Formula  Space group  Case  Functional  Remark  Result
ZrOSe  P213  (001) surface, 8.7 Å film  r2SCAN  -  surface energy 1.22 J/m²
Fe2Co21B6  Fm-3m  neutral missing B atom, 29-atom cell, from the pure elements  PBE  -  formation energy 1.82 eV
CsKPdBr4  Pmmm  -  HSE06  doubtful: it includes the strain energy of another functional's geometry  energy of mixing from K2PdBr4 and Cs2PdBr4 in the P4/mmm structure 4.633 meV/atom
HfZr3O8  I-42m  N substituting for O (next to 1 Hf and 1 Zr), 1 in 16  r2SCAN  -  largest spin moment on one atom 0.500 μB
W6C5(110)  C2/m  13.1 Å film  PBEsol  -  calculated band gap 0.00 eV
Zr3Ga2  P4/mbm  -  LDA  -  density of states within about 0.2 eV of the Fermi level 1.058 states/eV per atom
Bi2O2Te  I4/mmm  (101) surface, 3.8 Å film  PBEsol  -  electron affinity 3.69 eV
Ga2Al3As2Sb2P  Cm  -  PET-OMAD-S (machine-learned potential)  -  volume 24.5 Å³ per atom
In2AlGaO6  R3  -  PBEsol  -  electron effective mass 0.21 electron masses
InGa3Al2P6  C2  -  GFN1-xTB (tight binding)  -  elastic Debye temperature 380.3 K
InGaPAs(010)  Cm  6.1 Å film  PBEsol  -  surface energy 0.70 J/m²
rock salt ScSb(001)  Fm-3m  14.7 Å film  RPBE  -  work function 4.13 eV